Relaxed structures from a DFT study of Ru(CO)2 adsorbed on Al-terminated RuAl(100) precovered with 16.7 O per nm²

They can include metastable forms and reference structures, such as a clean host or a free molecule. Learned potentials proposed many of the starting structures, and made any amorphous part.

A slab (Al48C2O20Ru37), relaxed in rev-vdW-DF2 with the first 48 atoms held:
107
Lattice="10.7907 0 0 -4.1503 9.9606 0 0 0 27.5" pbc="T T F"
Al 0 0 6
Al 4.15 0.83 6
Al 8.3 1.66 6
Al 1.66 2.49 6
Al 5.81 3.32 6
Al -0.83 4.15 6
Al 3.32 4.98 6
Al 7.471 5.81 6
Al 0.83 6.64 6
Al 4.98 7.471 6
Al -1.66 8.3 6
Al 2.49 9.131 6
Ru 2.075 0.415 7.496
Ru 6.225 1.245 7.496
Ru -0.415 2.075 7.496
Ru 3.735 2.905 7.496
Ru 7.886 3.735 7.496
Ru 1.245 4.565 7.496
Ru 5.395 5.395 7.496
Ru -1.245 6.225 7.496
Ru 2.905 7.056 7.496
Ru 7.055 7.886 7.496
Ru 0.415 8.716 7.496
Ru 4.565 9.546 7.496
Al 0 0 8.993
Al 4.15 0.83 8.993
Al 8.3 1.66 8.993
Al 1.66 2.49 8.993
Al 5.81 3.32 8.993
Al -0.83 4.15 8.993
Al 3.32 4.98 8.993
Al 7.471 5.81 8.993
Al 0.83 6.64 8.993
Al 4.98 7.471 8.993
Al -1.66 8.3 8.993
Al 2.49 9.131 8.993
Ru 2.075 0.415 10.489
Ru 6.225 1.245 10.489
Ru -0.415 2.075 10.489
Ru 3.735 2.905 10.489
Ru 7.886 3.735 10.489
Ru 1.245 4.565 10.489
Ru 5.395 5.395 10.489
Ru -1.245 6.225 10.489
Ru 2.905 7.056 10.489
Ru 7.055 7.886 10.489
Ru 0.415 8.716 10.489
Ru 4.565 9.546 10.489
Al 4.168 0.914 11.895
Al 8.264 1.599 11.906
Al 1.689 2.542 11.924
Al 5.815 3.314 11.926
Al -0.756 4.151 11.935
Al 3.316 4.96 11.926
Al 2.469 9.12 11.921
Al 7.489 5.869 12.01
Al 0.893 6.594 11.977
Al 5.009 7.528 11.99
Al -1.753 8.245 11.981
Al 6.589 9.879 12.002
Ru 7.963 3.649 13.31
Ru 0.323 8.787 13.291
Ru 2.092 0.505 13.36
Ru -0.411 2.028 13.407
Ru 5.316 5.431 13.4
Ru -1.146 6.158 13.406
Ru 4.425 9.597 13.409
Ru 6.154 1.273 13.501
Ru 3.805 2.928 13.513
Ru 1.316 4.515 13.463
Ru 3.025 6.948 13.503
Ru 6.954 7.902 13.81
O 6.771 4.508 14.799
O 1.292 7.79 14.833
O -0.678 9.877 14.814
O 0.921 1.245 14.918
O 9.031 2.744 14.892
Al -1.717 8.4 14.852
O 7.359 0.346 14.984
O 5.003 2.19 15.118
O 2.53 3.749 15.073
Al 7.87 5.887 15.101
Al 6.299 9.876 15.273
Al -0.411 3.879 15.362
O -1.181 5.458 15.606
Al 5.322 6.856 15.601
Al 2.946 5.446 15.803
O 3.629 7.416 15.818
Al 2.454 8.826 15.778
Al 5.802 3.579 15.997
Al 0.175 6.733 15.967
Al 8.19 1.614 16.113
Al 4.313 0.795 16.198
Al 1.754 2.409 16.153
O 4.714 5.079 16.238
O -1.205 7.823 16.454
O 9.446 0.494 16.569
O 0.337 3.175 16.724
O 1.49 5.868 16.655
O 7.03 2.694 16.84
O 1.366 9.677 16.812
Ru 7.48 7.582 16.912
O 3.017 1.604 16.977
C 5.867 7.765 17.835
C 7.985 6.454 18.347
O 4.977 7.911 18.56
O 8.288 5.701 19.161

A slab (Al48C2O20Ru37, net moment 0.4 μB), relaxed in rev-vdW-DF2 with the first 48 atoms held:
107
Lattice="10.7907 0 0 -4.1503 9.9606 0 0 0 27.5" pbc="T T F"
Al 0 0 6
Al 4.15 0.83 6
Al 8.3 1.66 6
Al 1.66 2.49 6
Al 5.81 3.32 6
Al -0.83 4.15 6
Al 3.32 4.98 6
Al 7.471 5.81 6
Al 0.83 6.64 6
Al 4.98 7.471 6
Al -1.66 8.3 6
Al 2.49 9.131 6
Ru 2.075 0.415 7.496
Ru 6.225 1.245 7.496
Ru -0.415 2.075 7.496
Ru 3.735 2.905 7.496
Ru 7.886 3.735 7.496
Ru 1.245 4.565 7.496
Ru 5.395 5.395 7.496
Ru -1.245 6.225 7.496
Ru 2.905 7.056 7.496
Ru 7.055 7.886 7.496
Ru 0.415 8.716 7.496
Ru 4.565 9.546 7.496
Al 0 0 8.993
Al 4.15 0.83 8.993
Al 8.3 1.66 8.993
Al 1.66 2.49 8.993
Al 5.81 3.32 8.993
Al -0.83 4.15 8.993
Al 3.32 4.98 8.993
Al 7.471 5.81 8.993
Al 0.83 6.64 8.993
Al 4.98 7.471 8.993
Al -1.66 8.3 8.993
Al 2.49 9.131 8.993
Ru 2.075 0.415 10.489
Ru 6.225 1.245 10.489
Ru -0.415 2.075 10.489
Ru 3.735 2.905 10.489
Ru 7.886 3.735 10.489
Ru 1.245 4.565 10.489
Ru 5.395 5.395 10.489
Ru -1.245 6.225 10.489
Ru 2.905 7.056 10.489
Ru 7.055 7.886 10.489
Ru 0.415 8.716 10.489
Ru 4.565 9.546 10.489
Al 4.16 0.792 11.921
Al 8.259 1.667 11.93
Al 5.819 3.358 11.863
Al -0.891 4.148 11.932
Al 0.758 6.598 11.856
Al 0.03 0.028 11.956
Al 1.627 2.442 11.962
Al 3.378 5.053 12.015
Al -1.652 8.208 11.999
Al 2.509 9.237 11.969
Al 7.536 5.853 12.057
Al 4.957 7.444 12.093
Ru -0.506 2.106 13.29
Ru 6.122 1.408 13.436
Ru 3.794 2.884 13.358
Ru 1.248 4.579 13.422
Ru 2.626 7.144 13.415
Ru 7.08 8 13.421
Ru 0.486 8.578 13.421
Ru 4.572 9.627 13.394
Ru 2.217 0.345 13.5
Ru 7.726 3.662 13.456
Ru 5.497 5.305 13.558
Ru -1.029 6.019 13.581
O 2.491 3.647 14.701
O -0.731 9.295 14.915
Al 10.625 0.29 15.186
O 6.529 4.265 15.193
O 1.504 0.911 15.415
O -0.718 2.028 15.415
O -0.889 5.007 15.511
Al 3.565 5.677 15.46
Al 3.457 8.572 15.518
Al 4.913 0.36 15.576
Al 8.192 1.888 15.562
Al 6.113 6.991 15.571
O 7.048 8.592 15.627
O 8.692 0.067 15.679
O 6.362 1.665 15.707
Al -2.004 7.798 15.724
Al 5.16 3.142 15.755
Al 8.129 4.796 15.92
Al 2.306 2.352 15.967
Al 0.856 7.333 16.034
O 4.467 7.228 16.204
O 1.795 8.918 16.221
O 3.976 1.767 16.278
Al -0.422 3.51 16.35
O 1.995 6.021 16.32
O 7.61 6.393 16.382
O 4.144 4.384 16.598
O 8.554 3.283 16.824
O -0.665 7.531 16.798
O 1.193 3.263 17.04
Ru 2.442 4.78 18.019
C 3.541 5.947 18.932
C 1.072 5.186 19.18
O 4.23 6.675 19.509
O 0.208 5.441 19.908

A slab (Al48C2O20Ru37, net moment 0.4 μB), relaxed in rev-vdW-DF2 with the first 48 atoms held:
107
Lattice="10.7907 0 0 -4.1503 9.9606 0 0 0 27.5" pbc="T T F"
Al 0 0 6
Al 4.15 0.83 6
Al 8.3 1.66 6
Al 1.66 2.49 6
Al 5.81 3.32 6
Al -0.83 4.15 6
Al 3.32 4.98 6
Al 7.471 5.81 6
Al 0.83 6.64 6
Al 4.98 7.471 6
Al -1.66 8.3 6
Al 2.49 9.131 6
Ru 2.075 0.415 7.496
Ru 6.225 1.245 7.496
Ru -0.415 2.075 7.496
Ru 3.735 2.905 7.496
Ru 7.886 3.735 7.496
Ru 1.245 4.565 7.496
Ru 5.395 5.395 7.496
Ru -1.245 6.225 7.496
Ru 2.905 7.056 7.496
Ru 7.055 7.886 7.496
Ru 0.415 8.716 7.496
Ru 4.565 9.546 7.496
Al 0 0 8.993
Al 4.15 0.83 8.993
Al 8.3 1.66 8.993
Al 1.66 2.49 8.993
Al 5.81 3.32 8.993
Al -0.83 4.15 8.993
Al 3.32 4.98 8.993
Al 7.471 5.81 8.993
Al 0.83 6.64 8.993
Al 4.98 7.471 8.993
Al -1.66 8.3 8.993
Al 2.49 9.131 8.993
Ru 2.075 0.415 10.489
Ru 6.225 1.245 10.489
Ru -0.415 2.075 10.489
Ru 3.735 2.905 10.489
Ru 7.886 3.735 10.489
Ru 1.245 4.565 10.489
Ru 5.395 5.395 10.489
Ru -1.245 6.225 10.489
Ru 2.905 7.056 10.489
Ru 7.055 7.886 10.489
Ru 0.415 8.716 10.489
Ru 4.565 9.546 10.489
Al 0.787 6.605 11.843
Al 4.152 0.833 11.904
Al 1.66 2.465 11.928
Al 5.824 3.351 11.876
Al -1.702 8.217 11.936
Al 8.313 1.706 11.99
Al -0.885 4.114 12.03
Al 3.405 5.088 12.018
Al 7.523 5.844 12.025
Al 2.425 9.171 11.992
Al -4.14 9.944 11.956
Al 4.979 7.428 12.096
Ru 3.802 2.94 13.337
Ru 6.129 1.353 13.395
Ru 7.729 3.725 13.42
Ru 1.305 4.533 13.374
Ru 7.084 7.945 13.449
Ru 0.256 8.645 13.382
Ru 4.501 9.606 13.359
Ru 2.186 0.33 13.455
Ru -0.311 2.052 13.501
Ru 2.651 7.087 13.48
Ru 5.52 5.308 13.585
Ru -1.032 6.116 13.596
O 0.814 7.082 14.512
O 2.625 3.831 14.747
O -0.923 9.273 15.009
Al 6.334 9.947 15.004
O 1.041 1.199 15.06
Al 8.11 1.786 15.241
O 6.54 4.222 15.234
Al 4.863 0.268 15.536
O -0.921 5.183 15.513
Al 3.542 5.599 15.572
Al 6.15 6.916 15.635
Al 3.488 8.552 15.561
O 8.753 0.093 15.739
O 6.299 1.599 15.67
Al 5.142 3.084 15.729
Al -0.318 3.514 15.699
O 7.139 8.533 15.72
Al 2.252 2.357 15.754
Al 8.16 4.73 15.902
Al -1.955 7.734 15.889
O 3.86 1.693 16.152
O 4.502 7.209 16.244
Al 0.906 7.281 16.342
O 1.817 8.89 16.256
O 8.788 3.056 16.386
O 7.633 6.308 16.466
O 2.078 5.989 16.608
O 4.203 4.306 16.678
O 1.091 3.205 16.787
O -0.64 7.593 17.009
Ru 2.385 4.487 18.039
C 0.946 4.745 19.159
C 3.483 5.433 19.177
O 0.032 4.914 19.848
O 4.176 6.041 19.875

A slab (Al48O18Ru36), relaxed in rev-vdW-DF2 with the first 48 atoms held:
102
Lattice="10.7907 0 0 -4.1503 9.9606 0 0 0 27.5" pbc="T T F"
Al 0 0 6
Al 4.15 0.83 6
Al 8.3 1.66 6
Al 1.66 2.49 6
Al 5.81 3.32 6
Al -0.83 4.15 6
Al 3.32 4.98 6
Al 7.471 5.81 6
Al 0.83 6.64 6
Al 4.98 7.471 6
Al -1.66 8.3 6
Al 2.49 9.131 6
Ru 2.075 0.415 7.496
Ru 6.225 1.245 7.496
Ru -0.415 2.075 7.496
Ru 3.735 2.905 7.496
Ru 7.886 3.735 7.496
Ru 1.245 4.565 7.496
Ru 5.395 5.395 7.496
Ru -1.245 6.225 7.496
Ru 2.905 7.056 7.496
Ru 7.055 7.886 7.496
Ru 0.415 8.716 7.496
Ru 4.565 9.546 7.496
Al 0 0 8.993
Al 4.15 0.83 8.993
Al 8.3 1.66 8.993
Al 1.66 2.49 8.993
Al 5.81 3.32 8.993
Al -0.83 4.15 8.993
Al 3.32 4.98 8.993
Al 7.471 5.81 8.993
Al 0.83 6.64 8.993
Al 4.98 7.471 8.993
Al -1.66 8.3 8.993
Al 2.49 9.131 8.993
Ru 2.075 0.415 10.489
Ru 6.225 1.245 10.489
Ru -0.415 2.075 10.489
Ru 3.735 2.905 10.489
Ru 7.886 3.735 10.489
Ru 1.245 4.565 10.489
Ru 5.395 5.395 10.489
Ru -1.245 6.225 10.489
Ru 2.905 7.056 10.489
Ru 7.055 7.886 10.489
Ru 0.415 8.716 10.489
Ru 4.565 9.546 10.489
Al 4.187 0.89 11.919
Al 8.259 1.631 11.906
Al 1.695 2.548 11.936
Al 5.813 3.301 11.936
Al 3.344 4.955 11.941
Al 0.81 6.589 11.898
Al 2.457 9.143 11.925
Al -0.775 4.156 11.951
Al 7.504 5.861 12.008
Al 5 7.506 11.991
Al -1.721 8.236 11.987
Al 6.588 9.893 11.988
Ru 2.106 0.48 13.344
Ru 0.351 8.729 13.341
Ru -0.423 2.051 13.395
Ru 7.911 3.67 13.373
Ru 5.392 5.401 13.404
Ru -1.125 6.146 13.419
Ru 2.805 6.995 13.356
Ru 4.436 9.582 13.416
Ru 6.185 1.254 13.532
Ru 1.342 4.531 13.507
Ru 3.803 2.93 13.553
Ru 7.086 7.939 13.766
Al 4.91 7.453 14.815
O 1.378 7.744 14.848
O -0.711 9.797 14.798
O 0.938 1.285 14.871
O 9.031 2.746 14.894
O 6.698 4.541 14.93
O 7.375 0.293 15.009
O 2.538 3.775 15.032
Al 7.8 5.94 15.018
O 5.017 2.114 15.105
Al -1.827 8.436 15.24
Al 6.34 9.911 15.21
Al -0.466 3.932 15.399
O -1.258 5.515 15.638
Al 2.499 8.778 15.876
Al 8.232 1.562 16.119
Al 1.764 2.447 16.13
Al 5.779 3.489 16.131
Al 3.15 5.485 16.137
Al 0.218 6.731 16.069
O 3.708 7.401 16.141
Al 4.299 0.72 16.2
O 9.516 0.463 16.538
O 4.574 4.634 16.638
O -0.963 7.878 16.606
O 0.331 3.184 16.704
O 1.528 5.808 16.669
O 1.397 9.677 16.834
O 2.966 1.523 16.913
O 7.071 2.598 16.86
